DFT results

Mn3N [P6322] by WC => magnetization M 0.89 μB per atom
CaCoNiGe2 [I-4m2], -1% biaxial strain in the (001) plane by HSEsol => magnetization M 0.24 μB per atom
Mn3Ge [Pm-3m, no. 221], spins parallel by LDA => magnetization M 1.22 μB per atom [experiment: Mn3Ge (D0_22, I4/mmm): saturation moment per atom 0.23 μB (298 K, composition Mn3.4Ge)]
Co2Pd2Cu3 [Imm2, no. 44], +1% uniaxial strain along [100] by PBEsol => magnetization M 0.58 μB per atom
Li2MnZrSe4 [P2/m], spins alternating (100) planes by PBEsol => magnetization M 0.00 μB per atom
ZrCo5 [F-43m, no. 216] by mBEEF => magnetization M 1.20 μB per atom
Co2AsO6 [P-31m, no. 162] by HSE06 => magnetization M 0.11 μB per atom
Ba2Fe2O7 [Fd-3m, no. 227], on the lattice of Ba2Ru2O7 by r²SCAN (remark: doubtful: the cells may be in different spin or electronic states, so their differences needn't come from the stated change) => magnetization M 0.55 μB per atom
FeCl2, ultrathin sheet, on the lattice of CuCl2 by PBEsol => magnetization M 1.33 μB per atom
TaCr2Ga [P4/mmm, no. 123] by r²SCAN+SOC => magnetization M 0.96 μB per atom
ZrMn2Pd9 [P4/mmm, no. 123], +2.4% uniaxial strain along [100], other dimensions held by PBEsol => magnetization M 0.71 μB per atom
CdFeC2O6 [R-3, no. 148] by BEEF-vdW => magnetization M 0.40 μB per atom
Ce2Pd4CuGa3 [P-4m2, no. 115] by PBEsol => magnetization M 0.14 μB per atom
Co5In2Ni [R3m, no. 160], +1% biaxial strain in the (10-10) plane by r²SCAN => magnetization M 1.22 μB per atom
CoAgCu2 [Pmm2, no. 25] by r²SCAN+rVV10 => magnetization M 0.48 μB per atom
MnAl [P4/mmm, no. 123], spins up-up-down by r²SCAN => magnetization M 0.37 μB per atom